Calculations on ordered Mg₀.₂₅Zn₀.₇₅O(100) surface in C2/m (11.0 Å film) with r2SCAN yield an ionization potential of 6.04 eV.

Calculations on dicalcium silicate(001) surface in C2/c (14.9 Å film) with r2SCAN yield an ionization potential of 6.80 eV.

With HISS, we obtain for neutral Va(Si) (site 2 of 2) in a sheet of silicon diarsenide (48-atom cell) an ionization potential of 5.99 eV.

Calculations on SrRuFeO₆(112̄0) surface in P312 (5.0 Å film) with r²SCAN+rVV10 yield an ionization potential of 5.98 eV.

Calculations on In₃SbS₆(010) surface in P2₁/m (3.8 Å film) with PBEsol yield an ionization potential of 6.16 eV.

Calculations on ordered In₀.₇₅Ga₀.₂₅P₀.₂₅As₀.₇₅(112̄0) surface in P3m1 (8.4 Å film) with PBEsol+D3(BJ) yield an ionization potential of 5.16 eV.

With LAK, we obtain for Hg₃STe₂(100) surface in I4̄m2 (6.7 Å film) an ionization potential of 5.09 eV.

With PBEsol, we obtain for ordered Hg₀.₂Zn₀.₈S₀.₆Te₀.₄(010) surface in Cm (6.1 Å film) an ionization potential of 5.58 eV.

With HSEsol, we obtain for the (010) surface of Pb3SSe2 in P21/m (8.5 Å film) an ionization potential of 5.06 eV.

Calculations on Rb₂K₂CdP₂(112̄0) surface in R3̄m (14.5 Å film) with r²SCAN+D3(BJ) yield an ionization potential of 2.73 eV.

Calculations on LaBiO₃(101̄1) surface in R3̄ (10.2 Å film) with vdW-DF-cx yield an ionization potential of 5.29 eV.

Calculations on the (100) surface of WTiO4 in P21212 (4.6 Å film) with PBEsol yield an ionization potential of 5.45 eV.